Simulation summary

* interstitial H close to the a-SiO2/(-201)-oriented β-Ga2O3 interface, 0.1 Å into the β-Ga2O3 from interface 2, bonded to 1 O at charge +1, bonded to 1 Ga at charge -1: HSE06 hybrid DFT (remark: one site in one model; one charge is only metastable; the H stays a proton, with its electrons on the stack's own atoms; this method missed its lab check) (+1/0) charge transition level above the VBM of β-Ga2O3 5.39 eV, transition level below conduction band of β-Ga2O3 (+1/0) -1.20 eV, (+1/0) charge transition level above the VBM of amorphous SiO2 5.76 eV, thermodynamic transition level (+1/0), energy below the conduction band minimum of amorphous SiO2 1.72 eV